HSE predicts that a vacancy on the Si sublattice near the nitrided SiO2/4H-SiC interface on the polar faces (5.8 Å into the 4H-SiC from interface 1, the Si face, (0001), of 4H-SiC against nitrided SiO2, at a site bonded to 4 C) (remark: one site in one model; the defect moves or rebonds away from this site; includes a wider rearrangement of the stack; this method missed its lab check) has a position of the +2/+1 charge transition level relative to the valence-band maximum of 4H-SiC of 1.34 eV, an E_CBM − ε(+2/+1) in 4H-SiC of 1.79 eV, a (+2/+1) charge transition level above the VBM of amorphous SiO2 of 3.84 eV, a trap level (+2/+1) below E_C of a-SiO2 of 3.64 eV, a position of the +1/0 charge transition level relative to the valence-band maximum of 4H-SiC of 1.96 eV and an E_CBM − ε(+1/0) in 4H-SiC of 1.17 eV. HSE gives interstitial C near the interface of Al2O3 on 4H-SiC(0001) (3.1 Å into the amorphous Al2O3 from interface 1, the Si face, (0001), of 4H-SiC against Al2O3, bonded to 1 Al + 2 O at charge +2, bonded to 4 Al at charge -4) (remark: one site in one model; includes a wider rearrangement of the stack; the defect moves or rebonds away from this site; its depth differs with its charge; this method missed its lab check) a position of the 0/-3 charge transition level relative to the valence-band maximum of 4H-SiC of 1.73 eV, an E_CBM − ε(0/-3) in 4H-SiC of 1.41 eV, a (0/-3) charge transition level above the VBM of amorphous Al2O3 of 3.62 eV and a trap level (0/-3) below E_C of a-Al2O3 of 1.82 eV.